DFT (r2SCAN) predicts that RbTaB$_{2}$O$_{6}$ in Pmn2$_{1}$ has a formation energy relative to the convex hull of 0.0 meV/atom, a cohesive energy per atom of 6.59 eV per atom, a ρ of 4.56 g/cm³ and a ΔE$_{f}$ with SOC of -2.780 eV per atom.

r²SCAN+rVV10 predicts that UGeSe$_{4}$ in P2/m has a formation energy relative to the convex hull of 214 meV/atom, a cohesive energy per atom of 4.17 eV per atom, a ρ of 6.26 g/cm³ and a ΔE$_{f}$ with SOC of -0.730 eV per atom.

DFT (r2SCAN) predicts that LiBaMnS3 in P21/m has a formation energy relative to the convex hull of 29 meV/atom, a cohesive energy per atom of 4.19 eV per atom and a ρ of 3.76 g/cm³.

r²SCAN+U predicts that AgNiCo2F8 in Cmmm has a formation energy relative to the convex hull of 28 meV/atom and a ρ of 4.96 g/cm³.